DFT results

We ran r2SCAN+rVV10 on C<sub>12</sub>H<sub>14</sub>CdCl<sub>2</sub>N<sub>2</sub> [#14] and found that its elastic stiffness constant C<sub>11</sub> is 25.8 GPa, its elastic stiffness constant C<sub>12</sub> is 3.2 GPa, its elastic stiffness constant C<sub>13</sub> is 10.9 GPa, its elastic stiffness constant C<sub>22</sub> is 40.9 GPa, its elastic stiffness constant C<sub>23</sub> is 8.9 GPa and its elastic stiffness constant C<sub>33</sub> is 19.1 GPa.
When RbTeS<sub>3</sub> [#2] is calculated with r2SCAN+rVV10, the elastic stiffness constant C<sub>45</sub> is -1.0 GPa, the elastic stiffness constant C<sub>46</sub> is 2.1 GPa and the elastic stiffness constant C<sub>56</sub> is -0.3 GPa.
We ran DFT (r2SCAN) on lithium lead palladium oxide (Li<sub>4</sub>PbPdO<sub>6</sub>) [#5] and found that its elastic stiffness constant C<sub>46</sub> is -25.8 GPa.
When yttrium niobium carbide (YNbC<sub>2</sub>) [#166] is calculated with DFT (r2SCAN), the elastic stiffness constant C<sub>11</sub> is 408 GPa, the elastic stiffness constant C<sub>12</sub> is 101 GPa, the elastic stiffness constant C<sub>13</sub> is 115 GPa, the elastic stiffness constant C<sub>33</sub> is 422 GPa, the elastic stiffness constant C<sub>44</sub> is 160 GPa and the elastic stiffness constant C<sub>14</sub> is 18.5 GPa.